Calculated properties

When the dissociation of gaseous Sn(NH2)2 into Sn(NH2) and NH2 is calculated with B2GP-PLYP-D3(BJ)//ωB97X-D3(BJ) (remark: not checked against measurements), the bond dissociation energy at 0 K is 3.21 eV.
We ran PBE0-D3(BJ)//ωB97X-D3(BJ) on the removal of one hydrogen atom from an isolated PH(CF3) molecule to leave P(CF3) (remark: not checked against measurements) and found that its bond dissociation energy at 0 K is 3.20 eV.
We ran PBE0-D3(BJ)//ωB97X-D3(BJ) on the gas-phase dissociation TaEtCl → TaEt + Cl (remark: not checked against measurements; a ground state's spin is unsure) and found that its bond dissociation energy at 0 K is 5.24 eV.
When NbBr → Nb + Br (gas phase) is calculated with ωB97M-V//ωB97X-D3(BJ) (remark: not checked against measurements; includes a large, rough spin-orbit shift), the bond dissociation energy at 0 K is 3.83 eV.
We ran CCSD(T)//ωB97X-D3(BJ) on the removal of one oxygen atom from an isolated AsO2I molecule to leave AsOI (remark: not checked against measurements) and found that its bond dissociation energy at 0 K is 3.08 eV.
When the removal of one fluorine atom from an isolated FeF(CO) molecule to leave Fe(CO) is calculated with B2GP-PLYP-D3(BJ)//ωB97X-D3(BJ) (remark: not checked against measurements; spin-contaminated; a ground state's spin is unsure), the bond dissociation energy at 0 K is 5.75 eV.
When the gas-phase dissociation HfCp2Br2 → HfCp2Br + Br is calculated with PBE0-D3(BJ)//ωB97X-D3(BJ) (remark: not checked against measurements), the bond dissociation energy at 0 K is 3.93 eV.
When the gas-phase dissociation TeCl(NEtMe) → Te(NEtMe) + Cl is calculated with PBE0-D3(BJ)//ωB97X-D3(BJ) (remark: not checked against measurements), the bond dissociation energy at 0 K is 2.75 eV.
We ran CCSD(T)//ωB97X-D3(BJ) on the removal of one chlorine atom from an isolated HfCl(OH)3 molecule to leave Hf(OH)3 (remark: not checked against measurements) and found that its bond dissociation energy at 0 K is 5.34 eV.
We ran B2GP-PLYP-D3(BJ)//ωB97X-D3(BJ) on the gas-phase dissociation ScCl2(SMe) → ScCl(SMe) + Cl (remark: not checked against measurements; an electronic state is unsure) and found that its bond dissociation energy at 0 K is 5.50 eV.
When the gas-phase dissociation GaCl(OEt) → GaCl + OEt is calculated with PBE0-D3(BJ)//ωB97X-D3(BJ) (remark: not checked against measurements; a structure keeps a stray imaginary mode), the bond dissociation energy at 0 K is 1.38 eV.
We ran CCSD(T)//ωB97X-D3(BJ) on the dissociation of gaseous InCl(NH3) into InCl and NH3 (remark: not checked against measurements) and found that its bond dissociation energy at 0 K is 0.41 eV.
When the removal of one fluorine atom from an isolated SiHFCl molecule to leave SiHCl is calculated with CCSD(T)//ωB97X-D3(BJ) (remark: not checked against measurements), the bond dissociation energy at 0 K is 5.10 eV.
When RhBr → Rh + Br (gas phase) is calculated with B2GP-PLYP-D3(BJ)//ωB97X-D3(BJ) (remark: not checked against measurements; includes a large, rough spin-orbit shift; a ground state's spin is unsure; an atom's spin-orbit lowering may be too small), the bond dissociation energy at 0 K is 3.06 eV.
When the gas-phase dissociation CHF2CH2 → CHF2 + CH2 (parent molecule: 2,2-difluoroethyl radical) is calculated with ωB97M-V//ωB97X-D3(BJ) (remark: not checked against measurements), the bond dissociation energy at 0 K is 4.41 eV.
We ran B2GP-PLYP-D3(BJ)//ωB97X-D3(BJ) on the gas-phase dissociation SiH(NH2)3 → SiH(NH2)2 + NH2 (remark: not checked against measurements) and found that its bond dissociation energy at 0 K is 4.68 eV.
We ran ωB97M-V//ωB97X-D3(BJ) on the dissociation of gaseous ScCl3(AsH3) into ScCl3 and AsH3 (remark: not checked against measurements) and found that its bond dissociation energy at 0 K is 0.77 eV.
We ran CCSD(T)//ωB97X-D3(BJ) on SCl → S + Cl (gas phase) (remark: not checked against measurements) and found that its bond dissociation energy at 0 K is 2.80 eV.
When the removal of one hydrogen atom from an isolated ZrH2Cl2 molecule to leave ZrHCl2 is calculated with B2GP-PLYP-D3(BJ)//ωB97X-D3(BJ) (remark: not checked against measurements), the bond dissociation energy at 0 K is 2.92 eV.
We ran PBE0-D3(BJ)//ωB97X-D3(BJ) on the gas-phase dissociation AuMe3(PMe3) → AuMe2(PMe3) + CH3 (remark: not checked against measurements) and found that its bond dissociation energy at 0 K is 2.41 eV.
We ran r2SCAN-D4//ωB97X-D3(BJ) on the gas-phase dissociation HfCl3(OMe) → HfCl3 + OCH3 (remark: not checked against measurements) and found that its bond dissociation energy at 0 K is 5.18 eV.
When the removal of one fluorine atom from an isolated CF3CHF molecule to leave C2HF3 (parent molecule: 1,2,2,2-tetrafluoroethyl radical) is calculated with r2SCAN-D4//ωB97X-D3(BJ) (remark: not checked against measurements), the bond dissociation energy at 0 K is 3.11 eV.
We ran ωB97M-V//ωB97X-D3(BJ) on the dissociation of gaseous V(OH)3 into V(OH)2 and OH (remark: not checked against measurements) and found that its bond dissociation energy at 0 K is 3.91 eV.
When the gas-phase dissociation InH2(OiPr) → InH(OiPr) + H is calculated with r2SCAN-D4//ωB97X-D3(BJ) (remark: not checked against measurements), the bond dissociation energy at 0 K is 2.78 eV.